Simulation summary

1. a-Si-H (44 at.% H, balance Si, ρ = 1.948 g/cm³): r²SCAN+rVV10 (remark: a learned potential made the glass; this method failed its lab check; its conductivities tend to be low) Allen-Feldman thermal conductivity (600 K) 0.583 W/(m K)
2. amorphous As7Se65Te28: r²SCAN+rVV10 (remark: a learned potential made the glass; this method failed its lab check; its conductivities tend to be low) Allen-Feldman thermal conductivity (600 K) 0.143 W/(m K)
3. amorphous Ge48S37Se15: r²SCAN+rVV10 (remark: a learned potential made the glass; this method failed its lab check; its conductivities tend to be low) Allen-Feldman thermal conductivity (600 K) 0.237 W/(m K)
4. a-SiMgOxNy (Si:Mg = 80:20, O:N = 20:80): r²SCAN+rVV10 (remark: a learned potential made the glass; this method failed its lab check; its conductivities tend to be low) Allen-Feldman thermal conductivity (600 K) 1.66 W/(m K)